ZrSnS4 in P2/m, sheet, 1 layer by rVV10 (remark: doubtful: the gap is so narrow that the bands may be inverted) → mean electron mass 0.38 m_e
Mg2CdZnO4 in No. 156 by PBEsol+D3 → mean electron mass 0.23 m_e
Bi2Sb2SeSTe4 in No. 8 by PBE+D3(BJ) → mean electron mass 0.16 m_e
W2Se3S in Cm by r2SCAN+D3(BJ) (remark: doubtful) → mean electron mass 0.55 m_e